Calculated properties

* Ga2MgCa5 [Fmmm, orthorhombic]: HSE12 N(E) within ~0.4 eV of E_F 0.623 states/eV per atom
* NiCoRu(100) [C2/m, monoclinic], film thickness 15.7 Å: DFT-r2SCAN N(E) within ~0.2 eV of E_F 1.139 states/eV per atom, near-E_F spin polarization -6.01 %, largest single-site spin moment (m_max) 2.050 Bohr magnetons
* β-TiAl2O5 [Cmcm, orthorhombic], Ca_Ti center, substitution level 1/6: DFT-HSE06 (remark: doubtful: it includes the strain energy of another functional's geometry) substitutional energy 6.0 eV
* NiBa3O4 [R-3c, rhombohedral], Si_O center (next to 1 Ni), Si doping level: 6.25%: DFT-PBEsol (remark: doubtful) calculated maximum bandgap in the neighbourhood of the Fermi energy 0.299 eV
* GaCuNiRh, thin film exposing the (110) face, thickness ≈ 8 Å, Au substituted for the outermost Cu: DFT-r2SCAN vacuum work function 5.1 eV
* Ni3Sb(100) [I4/mmm, tetragonal], film thickness 7.3 Å: DFT (LDA) N(E) within ~0.2 eV of E_F 1.373 states/eV per atom
* VTiO3 [P1, triclinic]: DFT-HSE06 (remark: not the ground state) N(E) within ~0.4 eV of E_F 0.023 states/eV per atom, near-E_F spin polarization -21.36 %, largest single-site spin moment (m_max) 1.934 Bohr magnetons
* NbScMg2O6 [R3, rhombohedral], Ru_Nb center, substitution level 1/4: DFT-HSE06 (remark: doubtful: it includes the strain energy of another functional's geometry) substitutional energy 6.8 eV
* Rh4CaP3 [P4/mmm, tetragonal], Pt_Rh center, substitution level 1/16: DFT-HSE06 N(E) within ~0.4 eV of E_F 0.273 states/eV per atom
* HfAu3NaTe4 [P-43m, cubic], V_Au^× center, 36-atom supercell, referenced to the pure elements: DFT-HSE06 (remark: doubtful: it includes the strain energy of another functional's geometry) defect formation enthalpy ΔH_f 0.9 eV
* RuNb2Te4(110) [C2/m, monoclinic], film thickness 10.6 Å: DFT-PBEsol N(E) within ~0.2 eV of E_F 0.523 states/eV per atom
* Sr4BaO5(010) [C2/m, monoclinic], film thickness 7.3 Å: DFT (LDA) IP 2.7 eV
* Hg3S2Se [Cmc21], (010) surface, 10.9 Å film: DFT (LDA) IP 5.6 eV
* BiRuSc2 [P4/mmm, tetragonal], Hf_Sc center, substitution level 1/16: DFT-HSE06 N(E) within ~0.4 eV of E_F 0.301 states/eV per atom
* Al3PtTi2(100) [Cmmm, orthorhombic], film thickness 9.5 Å: DFT-HSE06 N(E) within ~0.2 eV of E_F 0.392 states/eV per atom
* BiBa4P [P4/mmm, tetragonal], Bi_Ba^× center, 24-atom supercell, referenced to the pure elements: DFT-r2SCAN defect formation enthalpy ΔH_f 0.1 eV